1. In3Te2 (P-3m1): G₀W₀@r2SCAN quasiparticle band narrowing at the Fermi energy (G₀W₀ on top of r²SCAN) -3 %, G0W0 occupied bandwidth (r2SCAN starting point) 7.76 eV, Fermi-level renormalisation factor Z from single-shot GW on r²SCAN 0.709
2. NaPb4S5 (Immm): G₀W₀@r2SCAN quasiparticle band narrowing at the Fermi energy (G₀W₀ on top of r²SCAN) -2 %, G0W0 occupied bandwidth (r2SCAN starting point) 4.89 eV, Fermi-level renormalisation factor Z from single-shot GW on r²SCAN 0.669